DFT results

| Crystal | Symmetry | System | Theory | Result |
|---|---|---|---|---|
| Rh2Ta(001) surface | Cmcm, orthorhombic | 3.9-Å-thick slab | LDA | DOS near E_F (about ±0.2 eV) 0.972 states/eV per atom |
| Al7GaN8 | Fmm2, orthorhombic | neutral Al vacancy (site 2 of 4), supercell size: 48 atoms, reference: pure elements | MACE-MPA-0 (machine-learned potential) | formation energy 6.6 eV |